DFT results

compound  space group  case  theory  result
LiGd2N2  P4/nmm  -  r2SCAN  maximum on-site magnetic moment 6.93 μB; magnetization 0.00 T; spin polarization ratio at the Fermi energy (absolute value) 0.0 %; magnetic energy difference ΔE = E_other − E_FM (lowest-energy other order) -19 meV per magnetic atom
LiAgAl₂S₄  Pc  -  r²SCAN+rVV10  mean atomic volume 20.3 Å³/atom
ZrNbSi  P6̄2m  -  r2SCAN  formation energy from the elements -0.71 eV per atom
PrMnCo₄  P6̄m2  transition: Curie  r²SCAN linear response, Monte Carlo  linear-response Curie temperature T_C 1484 K
La2MnCrO6  P21/c  -  PBE  formation energy from the elements -2.67 eV per atom
CaZnO₂  R3̄m  -  r2SCAN  formation energy from the elements -2.33 eV per atom
GdTi3Te6  R-3  -  r2SCAN  density 6.18 g/cm3; E_compound − E_competing phases 54 meV atom⁻¹; crystal binding energy relative to isolated atoms 4.17 eV per atom; DOS at the Fermi level 0.35 per eV per atom
CuMnSeI  I2₁2₁2₁  -  r2SCAN  formation energy from the elements -0.52 eV per atom